Compound & Symmetry & Case & Functional & Remark & Surface energy [J/m²] \\
\hline
Heusler Pd2ZrAl (1 1 1) & Fm-3m, #225 & - & DFT (r2SCAN) & - & 1.68 \\
C15b Laves phase MgCu4Sn (1 0 0) & - & - & DFT (r2SCAN) & - & 1.36 \\
Zn2TiO4 (zinc orthotitanate) & I-42d, #122 & (1 1 2) surface & DFT (r2SCAN) & - & 1.16 \\
rock-salt chromium nitride (3 1 1) & - & - & r2SCAN+U & - & 3.02 \\
AgCd8Sb15 (1 3 0) & C2, #5 & - & r2SCAN+rVV10 & perhaps lowered by a distortion & 0.51 \\
ordered Mg0.6Hg0.4Se (4 2 -1) & C2, #5 & - & r2SCAN+rVV10 & - & 0.49 \\
Hf3ZrO (0 2 1) & Cm, #8 & - & r2SCAN+rVV10 & - & 2.24 \\
BaGaBi2 (1 1 4) & I4/mmm, #139 & - & r2SCAN+rVV10 & - & 0.49 \\
TaNiSi (0 1 3) & Pnma, #62 & spin polarization neglected & DFT (r2SCAN) & - & 2.66 \\
ScGeO (1 0 2) & P4/nmm, #129 & - & DFT (r2SCAN) & - & 0.85 \\
Mg15HgGa8P8N32 (1 1 -1) & P1, #1 & - & DFT (r2SCAN) & - & 1.52 \\
SnTe3 & P4/mmm & (103) surface & r2SCAN+rVV10 & - & 0.33 \\
Nb5Si2As (1 1 0) & I4/mcm, #140 & - & DFT (r2SCAN) & - & 2.27 \\
Nb3GaSi (3 1 1) & Cmmm, #65 & - & DFT (r2SCAN) & - & 2.31 \\
Sr3Mg16 & P63/mmc & (0001) surface & DFT (r2SCAN) & - & 0.75 \\
Rb2InGe4As7 & Cm & (40-1) surface & r2SCAN+rVV10 & - & 0.45 \\
Gd8Ga7BO24 & P-1 & (021) surface & DFT (r2SCAN) & perhaps lowered by a distortion & 1.04 \\
Ca2YSbO6 (10-14) & R-3, #148 & - & DFT (r2SCAN) & - & 1.37 \\
ScZr5N4 (4 0 1) & C2/m, #12 & - & DFT (PBEsol) & - & 2.07 \\
Dy3SiS2 (0 1 0) & Immm, #71 & - & DFT (r2SCAN) & - & 0.80 \\
MgCoNi & Amm2 & (001) surface & DFT (r2SCAN) & - & 1.64 \\
D019 ZrNi3 (10-11) & P63/mmc, #194 & spin polarization neglected & DFT (PBEsol) & - & 2.63 \\
La2WN3 (1 0 -1) & C2/m, #12 & - & DFT (r2SCAN) & - & 1.31 \\
AgCd2InSe4 & I-42m & (101) surface & r2SCAN+rVV10 & - & 0.51 \\
Zn3Te2Se (1 0 1) & Cc, #9 & - & r2SCAN+rVV10 & - & 0.46 \\
Y5AgTe4 (0 0 1) & I4/m, #87 & - & r2SCAN+rVV10 & - & 0.69 \\
BiRu2O6 (10-11) & P-31m, #162 & - & DFT (r2SCAN) & - & 0.83 \\
Sc5Sb3S (0001) & P63/mcm, #193 & - & DFT (r2SCAN) & - & 0.96 \\
Fe2CoSn & F-43m & (111) surface & DFT (r2SCAN) & - & 1.72 \\
ThCr2Si2-type LaCo2Si2 (1 0 2) & - & - & DFT (r2SCAN) & - & 1.56 \\
LuPt2Cu3 (11-21) & P6/mmm, #191 & - & r2SCAN+rVV10 & - & 1.92 \\
Bi15O21(BO3) & P1 & (11-1) surface & DFT (r2SCAN) & - & 0.18 \\